Calculated properties

formula  space group  case  method  remark  result
beta-Si3N4  P63/m  Sr on Si's site  HSE  this charge state isn't settled  r_min(Sr–N), charge state q = -2 2.34 Å; strontium displacement from the lattice site in the -2 charge state 2.24 Å
diamond cubic Si  Fd-3m  C on Si's site next to interstitial F, charge 0, spin 1/2, about Cs symmetry, nucleus: Si with 4 Si at 2.35 to 2.39 Å, 5.14 Å from the atom with the most spin  r2SCAN on HSE06 geometries  this charge is never the stable one; probably depends on the cell's size; the isotropic part lacks core polarization  ²⁹Si isotropic hyperfine coupling constant -48.4 MHz; axial spin-dipolar term b of the ²⁹Si A-tensor (A∥ = a_iso + 2b) -1.77 MHz
oxidation of the Ge–H bond in the SiGe cluster model Ge(SiH3)(OH)2–H by H2O2 in aqueous solution  -  extra explicit H2O: 3, etchant: 1 mol/L, mechanism: one-step oxidation  ωB97M-V/C-PCM//B3LYP-D4  this method missed its lab check  free energy of the pre-reaction complex with respect to the isolated reactants at 25 °C 15.6 kJ mol⁻¹; ΔG of the product complex vs. separated reactants (25 °C) -368.7 kJ mol⁻¹
vertical heterostructure of one BN monolayer on one polar α-In2Se3-type Al2Se3 monolayer  -  √7×√7 on √3×√3 cells, rotated by 11°, the polar layer strained to fit, the polar layer's dipole away from BN, which lies on its sixfold side  HSE06 on r2SCAN+rVV10 geometries  not checked against measurements  calculated energy gap 1.97 eV
slab of Si0.5Ge0.5(100) with OH and H bonded to the Si and Ge atoms of each dimer, respectively, on alternating sides of the row  -  etch step (*Ge)(*GeH)(*Si)Si(OH) + HF(g) + H2O(g) → (*Ge)(*GeH)(*Si)SiF + H2O(g) + H2O(g) (HF replacing OH, with H2O as the proton's relay), initial coordination shell of Si: O at 1.66 Å, Si at 2.36 Å, two Ge at 2.40 and 2.47 Å, rupture of the 1.66 Å bond, supercell area 1.22 nm²  r2SCAN+rVV10  one random arrangement of the alloy; the saddle covers only part of the step  Si-F distance at the transition state (a bond that the reaction forms) 1.73 Å; O-H distance at the transition state (a bond that the reaction forms, shorter of two) 0.99 Å; O-H distance at the transition state (a bond that the reaction forms, longer of two) 1.42 Å; scissile F–H bond length in the transition structure 1.87 Å; scissile O–H bond length in the transition structure 1.08 Å; scissile Si–O bond length in the transition structure 1.75 Å
the gas-phase reaction Hf(iPr)(NMe2)3 → HfH(NMe2)3 + propene  -  -  transition-state theory on r2SCAN-D4//PBE0-D3(BJ)  not checked against measurements  log10 k∞ (s⁻¹) at 200 °C -1.8; log10 k∞ (s⁻¹) at 300 °C 0.8; log10 k∞ (s⁻¹) at 400 °C 2.6
HfO2  Pca2_1  fluorine replacing oxygen adjacent to nitrogen replacing oxygen, lowest formation energy configuration for each q  DD-r2SCAN  not checked against measurements  relaxation volume at charge +1, Fermi level at the top of the valence band 2.4 Å^3; V_rel (q = +1, EF = CBM) 4.2 Å^3
(101) surface of α-cristobalite SiO2 with a single-silanol density of 4.9 nm⁻²  -  Mo atom (in Cl2HMoO2; bonded to 2 O and 2 Cl, and to O of the surface) of the adsorbed product of the step O-MoOCl3* + H2O → O-MoOCl2(OH)* + HCl (earlier: MoOCl4 binds at O-H and loses Cl as HCl), 0.61 nm⁻² coverage  r2SCAN ΔSCF on r2SCAN+rVV10 geometries  its lab check passed, but had no case like this; its calibration, in a metal, may not carry over; the product may have lower forms; less sure, as electrons probably drifted into a level that the hole pulls down; functionals disagree widely; less sure for a transition metal in a compound  EB(Mo 3d5/2) (adsorbate-free surface E_vac = 0, calibrated to one experimental line) 239.08 eV